At the r2SCAN meta-GGA level, a (10-10)-oriented surface of trigonal Al₂Ir₃Mn [P-3m1, No. 164] (11.0 Å film) shows a magnetization M of 0.7 μB/atom.
At the HSE06 hybrid DFT level, tetragonal RhEuSi₃ [I4mm, No. 107] shows a magnetization M of 1.4 μB/atom.
According to r2SCAN meta-GGA, CoPt3Ni3 [Imm2] has a magnetization M of 0.8 μB/atom.
At the DFT (PBEsol) level, orthorhombic Co₅Mn [Amm2, No. 38] (remark: doubtful) shows a magnetization M of 0.7 μB/atom.
At the BEEF-vdW level, a (110)-oriented surface of tetragonal Pt₅Co₃ [P4/mmm, No. 123] (5.7 Å film) shows a magnetization M of 1.0 μB/atom.
According to r2SCAN meta-GGA, a (11-20)-oriented surface of trigonal Al₂EuGe₂ [P-3m1, No. 164] (8.4 Å film) has a magnetization M of 1.4 μB/atom.
According to HSE06 hybrid DFT, a (10-10)-oriented surface of hexagonal Al₅V [P6₃22, No. 182] (4.2 Å film) has a magnetization M of 0.4 μB/atom.
According to HSE06 hybrid DFT, a (11-20)-oriented surface of hexagonal GaCuMn [P-6m2, No. 187] (6.1 Å film) has a magnetization M of 1.4 μB/atom.
According to DFT (PBEsol), a (110)-oriented surface of tetragonal CoMn₈ [I4/mmm, No. 139] (10.4 Å film) (remark: doubtful) has a magnetization M of 0.3 μB/atom.
According to r2SCAN meta-GGA, a (001)-oriented surface of monoclinic VCsSe₂ [C2/c, No. 15] (5.3 Å film) has a magnetization M of 0.5 μB/atom.
At the HSE06 hybrid DFT level, a (010)-oriented surface of orthorhombic Ir₅Mn [Cmmm, No. 65] (22.7 Å film) shows a magnetization M of 0.4 μB/atom.
According to HSE06 hybrid DFT, a (110)-oriented surface of inverse Heusler GaCoMn₂ [F-43m, No. 216] (8.0 Å film) has a magnetization M of 2.2 μB/atom.
According to r2SCAN meta-GGA, a (110)-oriented surface of tetragonal CuFe₄Hf₅ [P4/mmm, No. 123] (8.7 Å film) has a magnetization M of 0.3 μB/atom.
At the DFT (PBEsol) level, cubic FeLaBa₂O₆ [Fm-3m, No. 225] (remark: not the ground state) shows a magnetization M of 0.3 μB/atom.
At the DFT (PBEsol) level, triclinic CoZn₂MgF₈ [P-1, No. 2] shows a magnetization M of 0.2 μB/atom.
According to r2SCAN meta-GGA, a (010)-oriented surface of monoclinic Cu₃Co [C2/m, No. 12] (7.4 Å film) has a magnetization M of 0.5 μB/atom.
At the DFT (PBEsol) level, orthorhombic cobalt monosilicide [Pnma, No. 62] shows a magnetization M of 0.1 μB/atom.
According to HISS, a (0001)-oriented surface of rhombohedral Ga₄Mn₃ [R-3m, No. 166] (19.5 Å film) has a magnetization M of 1.6 μB/atom.
At the r2SCAN meta-GGA level, tetragonal Al₂NiCo₂IrTi₂ [P-4m2, No. 115] shows a magnetization M of 0.4 μB/atom.
At the DFT (PBEsol) level, a (110)-oriented surface of cubic AlCo₂Mo [Fm-3m, No. 225] (4.1 Å film) shows a magnetization M of 0.1 μB/atom.
According to r2SCAN meta-GGA, Fe9Al7In5 [P1] has a magnetization M of 1.0 μB/atom.
According to DFT (PBEsol), tetragonal Co₃Ti₂Sc [P4/mmm, No. 123] has a magnetization M of 0.0 μB/atom.
According to HISS, M-fergusonite samarium orthoniobate has a magnetization M of 0.8 μB/atom.
At the DFT (PBEsol) level, a (100)-oriented surface of tetragonal GaCoMn [I4mm, No. 107] (4.4 Å film) shows a magnetization M of 1.5 μB/atom.
At the HSE06 hybrid DFT level, a (001) slab of Ni₂Co₅ (about 11 Å thick ({210} on the underlying cubic axes), with Cu for the outermost Co) (remark: doubtful: the run may have ended in a false, metastable or unconverged electronic or spin state) shows a magnetization M of 1.3 μB/atom.
According to r2SCAN meta-GGA, triclinic Ni₂Cu₃FePd [P1, No. 1] has a magnetization M of 0.6 μB/atom.
According to HSE06 hybrid DFT, CrFe2Pd8 [C2/m] (remark: not the ground state) has a magnetization M of 1.2 μB/atom.
At the r2SCAN meta-GGA level, a (110)-oriented surface of L21 GaRu₂Mn (8.4 Å film) (remark: not the ground state; doubtful) shows a magnetization M of 0.7 μB/atom.
At the PBEsol+SOC level, rhombohedral PdPt₂Co [R-3m, No. 166] shows a magnetization M of 0.7 μB/atom.
According to HSE06 hybrid DFT, cubic Cr₄CuZnSe₈ [F-43m, No. 216] has a magnetization M of 0.8 μB/atom.
At the DFT (PBEsol) level, IrCo [P-6m2] shows a magnetization M of 0.8 μB/atom.
According to DFT (PBEsol), a (001) slab of Ga₂Ni₈Sb (about 11 Å thick (on the ordered crystal's own axes), with Ru for the outermost Ni) has a magnetization M of 0.2 μB/atom.